According to DFT (PBEsol), Al2InScN4 (space group P-4m2, no. 115) (-2.4% (100) biaxial strain) (remark: without LO-TO splitting) has a top zone-centre optical mode of 749 cm⁻¹.